DFT results

Compound; Space group; System; Theory; Remark; ρ_res [micro-ohm cm]; ρ_res/c (c = defect concentration) [μΩ cm per % of sites]
Co2Si (dicobalt silicide); Pnma; O atoms dispersed at random in the lattice interstices, 12.0 for every 100 sites of the host lattice, starting from ferromagnetic order, stationary atoms, mean over transport directions, conductivities of both spins summed; PBEsol + Kubo-Greenwood; "not checked against measurements; may be somewhat high, as the method gives the perfect crystal a resistivity too; spin mixing could raise it; the host has few or slow carriers, so it may be off severalfold; any ferromagnetism of this host is weak, and may not be real"; 198; 17